Simulation summary

## Zn2SiO5 [Imm2]
r²SCAN+rVV10 results
formation energy: -1.89 eV per atom

## Rb2TeS4 [C2]
r²SCAN+rVV10 results
formation energy: -0.65 eV per atom

## Ni2Ti4As3 [Amm2]
r²SCAN results
formation energy: -0.86 eV per atom

## SnInPd2Ba [P4/nmm]
r²SCAN results
formation energy: -0.72 eV per atom

## VZrSi [P4/nmm]
r²SCAN results
formation energy: -0.81 eV per atom

## InAu3Ba6 [Amm2]
r²SCAN results
formation energy: -0.56 eV per atom

## Fe3ZrGe2 [P6/mmm]
r²SCAN results
formation energy: -0.27 eV per atom

## AlYTeO6 [P-31c]
r²SCAN+rVV10 results
formation energy: -2.66 eV per atom

## NiFe2B [Pnma]
r²SCAN results
formation energy: -0.15 eV per atom

## Zn2SnS4 [I-42m]
HSE results
formation energy: -0.71 eV per atom

## In2CoLa6 [P-62m]
r²SCAN results
formation energy: -0.30 eV per atom

## GeP2S6 [R3]
r²SCAN+rVV10 results
formation energy: -0.26 eV per atom

## AlBe4Pt [F-43m]
MS2 results
formation energy: -0.45 eV per atom

## Y3Ni2Ga7 [Cmmm]
r²SCAN results
formation energy: -0.67 eV per atom

## Li5Fe4Si6O20 [P1]
r²SCAN+U results
formation energy: -2.54 eV per atom

## BaNa2S2 [P-3m1]
r²SCAN+rVV10 results
formation energy: -1.74 eV per atom

## Bi2Ti2CaO [P4/mmm]
r²SCAN results
formation energy: -1.30 eV per atom

## GaAuHf [P-6m2]
r²SCAN results
formation energy: -0.57 eV per atom

## LiGeF5 [C2/c]
r²SCAN results
formation energy: -2.82 eV per atom

## TmMn2O5 [Pbam]
r²SCAN+U results
formation energy: -2.71 eV per atom

## D023 Pd3Mn
r²SCAN results
formation energy: -0.36 eV per atom

## CuAu-I-type PdMn
r²SCAN results
formation energy: -0.55 eV per atom

## AlFe6Ge [P4/mmm]
r²SCAN results
formation energy: -0.13 eV per atom

## SnSc2N [P63/mmc]
r²SCAN+rVV10 results
formation energy: -1.47 eV per atom